Simulation summary

Crystal	System	Method	Remark	Most-stable-site segregation energy, bulk CuAl2 same-site reference, negative when bound [eV]
Mn substituting for Cu at the (211) twin boundary in θ-CuAl2	boundary loaded with 1.36 solute atoms per nm²	r²SCAN	not checked against measurements; may include another fault beside the boundary	-0.23